Computed values

## L12 PtNi3, double counting: fixed, kelvin: 600
r2SCAN+DMFT at 600 K with a fixed double counting, paramagnetic results
paramagnetic DMFT band gap: 0.0 eV

## OsFeSc4CsTe2 [P4/mmm], double counting: fixed, kelvin: 1000
r2SCAN+DMFT at 1000 K with a fixed double counting, paramagnetic results
paramagnetic DMFT band gap: 0.0 eV